Computed values

Task: estimate the r2SCAN result for orthorhombic Sr$_2$Bi$_2$O$_5$ (Pnma, #62).
Answer: calculated least direct gap 2.72 eV and calculated band gap with spin-orbit coupling 2.61 eV

Q: What does r2SCAN give for orthorhombic sodamide?
A: The calculated least direct gap is 2.41 eV.

Q: What does r2SCAN+U give for Mn3O2(BO3) (Pbam)?
A: The calculated least direct gap is 0.68 eV.

Task: estimate the r2SCAN+rVV10 result for Ca2GeS4 (Pnma).
Answer: calculated least direct gap 2.95 eV